Task: estimate the HSE12s result for Al2InGa3As2Sb4 (C2) (remark: doubtful: the cell and its end members may not have kept one structure).
Answer: enthalpy of mixing ΔH_mix from the C222 end members In3Ga3As2Sb4 and Al3Ga3As2Sb4 7.270 meV/atom

Q: What does HSE06 give for AlIn2Ga3As2Sb4 (C222) (remark: doubtful: the cell and its end members may not have kept one structure)?
A: The enthalpy of mixing ΔH_mix from the C222 end members In3Ga3As2Sb4 and Al3Ga3As2Sb4 is 8.853 meV/atom.